Calculations on the gas-phase reaction TaCl4(OH) → TaCl4 + OH with ωB97M(2)//PBE0-D3(BJ) (remark: not checked against measurements) yield a DH_298 (bond dissociation enthalpy) of 424.2 kJ/mol. Calculations on the gas-phase reaction SnCl3(NHiPr) → SnCl3 + NHiPr with CCSD(T)//PBE0-D3(BJ) (remark: not checked against measurements) yield a DH_298 (bond dissociation enthalpy) of 287.8 kJ/mol. With r2SCAN-D4//PBE0-D3(BJ), we obtain for the gas-phase reaction Pt(iPr-amd)2 → Pt(iPr-amd) + iPr-amd (iPr-amd: N,N'-diisopropylacetamidinato) (remark: not checked against measurements) a DH_298 (bond dissociation enthalpy) of 428.7 kJ/mol. With PBE0-D3(BJ), we obtain for the gas-phase reaction Ge(vinyl)4 → Ge(vinyl)3 + vinyl (remark: not checked against measurements) a DH_298 (bond dissociation enthalpy) of 339.9 kJ/mol and a ΔrS(298 K, 1 bar) of 181 J/(mol K).